Within HSE06, an N atom (bonded to 3 Si at 1.70 to 1.79 Å; 3.3 Å from the defect's centre; 3.7 Å into the amorphous Si3N4 from the interface) at an N vacancy (charge 0; spin moment 1 μB; 5.8 Å into the amorphous Si3N4 from the interface) in a stack of SiO2/Si3N4 interface (remark: one small model of the interface; atoms move off their sites) is found to have an intrinsic-atomic-orbital (IAO) charge of N (ground state) of -1.13 e.

An N atom (bonded to 1 H at 1.01 Å and 2 Si at 1.71 Å; 5.5 Å into the amorphous Si3N4 from the interface at the Ga face (0001) of GaN) in a stack of GaN capped with Si3N4 on its polar surfaces was studied in HSE06 (remark: one small model of the interface), where its intrinsic-atomic-orbital (IAO) charge of N (ground state) equals -1.04 e.